Calculated properties

| crystal | symmetry | case | method | remark | result |
|---|---|---|---|---|---|
| Bi3Se4 | R-3m, No. 166 | - | rev-vdW-DF2 | - | density of states within about 0.2 eV of the Fermi energy 0.417 states/eV per atom |
| Nb5Se4 | I4/m, No. 87 | - | r2SCAN+SOC | - | density of states within about 0.2 eV of the Fermi energy 0.512 states/eV per atom |
| NbMo2 | I4/mmm, No. 139 | (110) surface, 11.2 Å thin film | GGA-PBEsol | doubtful | density of states within about 0.2 eV of the Fermi energy 0.689 states/eV per atom |
| ZrTa3Al2C2 | P3m1, No. 156 | (11-20) surface, 4.7 Å thin film | HSE | - | density of states within about 0.2 eV of the Fermi energy 0.426 states/eV per atom |
| NiCd3 | Pm-3m, No. 221 | (111) surface, 7.1 Å thin film | GGA-PBEsol | doubtful | density of states within about 0.2 eV of the Fermi energy 0.667 states/eV per atom |
| Cr2HfVN4 | R3m | (11-20) surface, 7.6 Å film | r²SCAN | doubtful | density of states within about 0.2 eV of the Fermi energy 0.327 states/eV per atom; spin polarization around the Fermi energy 30.85 %; maximum local spin moment 3.117 Bohr magnetons |
| Pd4Au5 | - | (100) film, about 8 Å thick ({110} on the underlying cubic axes), with Zn for the outermost Au | r²SCAN | - | density of states within about 0.2 eV of the Fermi energy 0.465 states/eV per atom |
| Hf2TaNi | P4/mmm, No. 123 | (110) surface, 11.0 Å thin film | HSE | - | density of states within about 0.2 eV of the Fermi energy 0.738 states/eV per atom |
| RhAu4 | - | (101)-oriented film, approx. thickness: 10 Å, orientation: {531} (parent cubic basis) | r²SCAN | doubtful | density of states within about 0.2 eV of the Fermi energy 0.734 states/eV per atom |
| Rh | Fm-3m | (001) surface, 13.2 Å film | r²SCAN | - | density of states within about 0.2 eV of the Fermi energy 1.391 states/eV per atom |
| Ti5Ru3 | - | (110)-oriented film, roughly 9 Å in thickness, outermost Ru sites occupied by Mn | GGA-PBEsol | - | density of states within about 0.2 eV of the Fermi energy 0.970 states/eV per atom |
| SrCuIn3 | I4mm | (100) surface, 6.7 Å film | r2SCAN+SOC | - | density of states within about 0.2 eV of the Fermi energy 0.525 states/eV per atom |
| LaFe2Si | R3m, No. 160 | - | mBEEF | - | density of states within about 0.2 eV of the Fermi energy 0.836 states/eV per atom; ⟨vF⟩ 2.355 10⁵ m/s; spin polarization around the Fermi energy 16.95 %; maximum local spin moment 1.893 Bohr magnetons |
| LaPtAuAl2 | P4/nmm, No. 129 | (100) surface, 4.4 Å thin film | HSE | - | density of states within about 0.2 eV of the Fermi energy 0.389 states/eV per atom |
| Ir3Si | - | (101)-oriented film, roughly 11 Å in thickness, outermost Ir sites occupied by Ru | HSE | - | density of states within about 0.2 eV of the Fermi energy 0.444 states/eV per atom |
| Au3Ag4 | Immm, No. 71 | (010) surface, 10.2 Å thin film | r²SCAN | - | density of states within about 0.2 eV of the Fermi energy 0.271 states/eV per atom |
| Ni2Ga2Al | - | (11-20) film, about 8 Å thick (on the ordered crystal's own axes) | HSE | - | density of states within about 0.2 eV of the Fermi energy 0.323 states/eV per atom |
| LaGa2Al4 | Cmmm, No. 65 | (100) surface, 10.6 Å thin film | HSE | - | density of states within about 0.2 eV of the Fermi energy 0.352 states/eV per atom |
| Ni2AgIn | P-3m1, No. 164 | (10-10) surface, 14.6 Å thin film | r2SCAN+rVV10 | - | density of states within about 0.2 eV of the Fermi energy 0.659 states/eV per atom |
| Fe2PtPdNi2 | P4/mmm | - | r²SCAN | - | density of states within about 0.2 eV of the Fermi energy 0.929 states/eV per atom; spin polarization around the Fermi energy -65.42 %; maximum local spin moment 3.180 Bohr magnetons |
| SrZn3 | Pmmn, No. 59 | (100) surface, 8.6 Å thin film | OFR2 | - | density of states within about 0.2 eV of the Fermi energy 0.575 states/eV per atom |
| Fe | P6/mmm, No. 191 | (11-20) surface, 5.7 Å thin film | GGA-PBEsol | doubtful | density of states within about 0.2 eV of the Fermi energy 1.244 states/eV per atom; spin polarization around the Fermi energy 0.28 %; maximum local spin moment 2.174 Bohr magnetons |
| MgSc4Ag5 | P4/mmm, No. 123 | (110) surface, 9.4 Å thin film | r²SCAN | - | density of states within about 0.2 eV of the Fermi energy 0.840 states/eV per atom |
| TaCo4Ga3 | I4/mmm | (100) surface, 4.1 Å film | GGA-PBEsol | - | density of states within about 0.2 eV of the Fermi energy 0.981 states/eV per atom; maximum local spin moment 0.000 Bohr magnetons |